Calculated properties

amorphous indium-zinc oxide (2:1 In:Zn), In atom (bonded to 5 O; to 6 O without the defect; 3.78 Å from the defect) at an O vacancy (charge +2; the missing O was bonded to 3 In; nearest metals In at 2.0 Å, In at 2.0 Å, In at 2.2 Å, In at 3.4 Å and In at 3.4 Å) by LAK on r2SCAN geometries (remark: such values missed their lab check, which had only other elements; a learned potential made the glass) => C_Q(¹¹⁵In) 276 MHz